{"formula": "(010) orthorhombic WMo2 surface", "sg": "Cmmm", "case": "20.0 Å thin film", "xc": "PBEsol", "calculated band gap [eV]": 0.00}
{"formula": "PbHgSe2", "sg": "R3m", "xc": "rev-vdW-DF2", "energy of formation [eV/atom]": -0.15}
{"formula": "(001) cubic ReSTe surface", "sg": "F-43m", "case": "5.1 Å thin film", "xc": "PBE", "work function [eV]": 4.75}
{"formula": "calcium magnesium silicide", "case": "thin (010)-oriented layer, approx. thickness 9 Å, Na instead of the outermost Mg", "xc": "PBEsol", "work function [eV]": 2.93}
{"formula": "Al4InGaSe6", "case": "nanosheet", "xc": "MACE-MPA-0+D3(BJ) (machine-learned potential)", "remark": "doubtful: the cell and its end members may not have kept one structure", "energy of mixing from In5GaSe6 and Al5GaSe6 as such sheets [meV/atom]": 4.630}
{"formula": "trigonal NbSiC2", "sg": "P3m1", "case": "nitrogen substitutional on carbon (site 1 of 6), N doping level: 16.7%", "xc": "r2SCAN", "lattice constant a [Å]": 3.188, "lattice constant c [Å]": 16.47, "mean distance from the doped site to its 4 nearest neighbours [Å]": 2.034, "change in volume per atom [%]": -1.064}
{"formula": "AgO4I", "sg": "I-42m", "case": "(100) surface, 10.4 Å film", "xc": "PBEsol", "mean distance to the nearest neighbour [Å]": 1.887, "distance between the film's outermost nuclei [Å]": 9.828, "shortest distance between two atoms [Å]": 1.802}
{"formula": "SnPtS2Se2", "sg": "P3m1", "case": "Bi substituting for Se (site 1 of 2), 1 in 8", "xc": "rSCAN", "remark": "doubtful: it includes the strain energy of another functional's geometry", "substitution energy [eV]": 1.61}
{"formula": "rhombohedral RuPdSi4", "sg": "R-3m", "case": "arsenic substitutional on silicon (10-fold site), 1/16 substitution", "xc": "PBE", "substitution energy [eV]": 0.40}
{"formula": "rhombohedral LaYAl2O6", "sg": "R32", "xc": "r2SCAN", "lattice constant a [Å]": 5.317, "lattice constant c [Å]": 12.90}
{"formula": "(111) cubic gold surface", "sg": "Fm-3m", "case": "16.8 Å thin film", "xc": "PBE", "surface energy [J/m2]": 0.70, "experiment": "Au (fcc, Fm-3m): mean surface energy 1.4 J/m²"}
{"formula": "elemental gallium", "case": "thin (0001)-oriented layer, approx. thickness 12 Å, In instead of the outermost Ga", "xc": "r2SCAN+D4", "calculated band gap [eV]": 0.00}